First-principles data

Formula; Case; Theory; Result
[Pd(SO4)2(H2O)2]²⁻ in aqueous solution; "square planar, singlet, ligand bound by 2 sulfuryl O; ligand, in any protonation state: sulfate"; B3LYP-D4/C-PCM with no outer waters; "O-H bond length of the most positive H 0.973 Å; zero-point energy 225.4 kJ/mol; coordination number of Pd 4"
[Mg(C2H5O7P2)(H2O)4]⁻ dissolved in water; "octahedral, singlet, ligand bound by 2 phosphoryl O, protonated at alcohol O and phosphoryl O; ligand, in any protonation state: 1-hydroxyethane-1,1-diphosphonate"; B3LYP-D4/C-PCM with no outer waters; "O-H bond length of the most positive H 0.970 Å; zero-point energy 512.4 kJ/mol; coordination number of Mg 6"
[MoO2(C7H4O3)(OH)(H2O)]⁻ dissolved in water; "distorted octahedral, singlet, ligand bound by 1 carboxyl O and 1 phenolic O; ligand, in any protonation state: salicylate"; B3LYP-D4/C-PCM with no outer waters; "O-H bond length of the most positive H 0.970 Å; zero-point energy 369.0 kJ/mol; coordination number of Mo 6"
aqueous [Cr(C2H7NO)(C2H8NO)(OH)(H2O)2]³⁺; "octahedral, quartet, ligand bound by 2 alcohol OH and 1 amine N, protonated at amine N and coordinated alcohol O ×2; ligand, in any protonation state: ethanolamine"; B3LYP-D4/C-PCM with no outer waters; "O-H bond length of the most positive H 0.973 Å; zero-point energy 739.4 kJ/mol; coordination number of Cr 6"